W_Ga defect near the interface between amorphous Al2O3 and the amorphous InGaZnO4 beneath it, 6.7 Å into the a-InGaZnO4 from interface 1 by TASK (remark: one site in one model; shallow levels aren't counted; includes a wider rearrangement of the stack) => thermodynamically stable charge state for all Fermi levels in the gap of amorphous InGaZnO4 3 e
hydrogen interstitial close to the amorphous SiO2/amorphous InGaZnO4 interface, d = 0.6 Å from interface 2 into a-SiO2, bonding: 1 O (q = +1), 1 Si (q = -1) by HSE06 (remark: one site in one model; shallow levels aren't counted) => thermodynamically stable charge state for all Fermi levels in the gap of amorphous InGaZnO4 1 e